AlSb (space group F-43m), primary knock-on antimony atom, bonded to 4 Al, 144-atom cell at 0 K, kicked about 3° off [111], 68° from pointing at a bonded neighbour, on a line that passes 2.3 Å from the Al atom 4.6 Å ahead
functional: r2SCAN molecular dynamics
remark: not checked against measurements; from the kinematics of one head-on collision with a free atom
minimum H ion energy to give the threshold recoil (for any lasting damage): 384 eV
minimum He ion energy to give the threshold recoil (for any lasting damage): 101 eV
minimum B ion energy to give the threshold recoil (for any lasting damage): 41.7 eV
minimum F ion energy to give the threshold recoil (for any lasting damage): 26.8 eV
minimum Ar ion energy to give the threshold recoil (for any lasting damage): 16.8 eV
minimum As ion energy to give the threshold recoil (for any lasting damage): 13.3 eV